monoclinic zirconium dioxide (P2<sub>1</sub>/c), complex formed by a N atom occupying an O lattice site and a missing O atom, charge 0, spin 1/2, on the O site with 4 Zr at a mean 2.21 Å and the O site with 3 Zr at a mean 2.09 Å, about C1 symmetry, nucleus: Zr with 6 O at 2.08 to 2.28 Å and 1 N at 2.21 Å, 6.23 Å from the atom with the most spin; HSE (remark: hardly checked against measurements for such a metal; much of the isotropic part may be the PAW potential's error; the isotropic part is numerically unsure by about 3 MHz; the orbital term is left out, and may be large; the isotropic part lacks core polarization); zirconium-91 principal hyperfine coupling (smallest in magnitude): -9.12 MHz; intermediate-magnitude principal value of the ⁹¹Zr hyperfine tensor: -9.75 MHz; ⁹¹Zr hyperfine interaction tensor eigenvalue of greatest magnitude: -12.1 MHz
monoclinic ordered Hf<sub>0.5</sub>Zr<sub>0.5</sub>O<sub>2</sub> (Pc), complex formed by an interstitial H atom and an interstitial H atom, polar orthorhombic phase, Hf and Zr in alternate (001) planes, charge -1, spin 1/2, about C1 symmetry, nucleus: Zr with 1 H at 2.10 Å and 7 O at 2.10 to 2.37 Å, with the most spin; HSE (remark: hardly checked against measurements for such a metal; this charge is never the stable one; much of the isotropic part may be the PAW potential's error; the isotropic part is numerically unsure by about 3 MHz; the orbital term is left out, and may be large; the isotropic part lacks core polarization); zirconium-91 principal hyperfine coupling (smallest in magnitude): 11.7 MHz; intermediate-magnitude principal value of the ⁹¹Zr hyperfine tensor: 34.8 MHz; ⁹¹Zr hyperfine interaction tensor eigenvalue of greatest magnitude: 39.0 MHz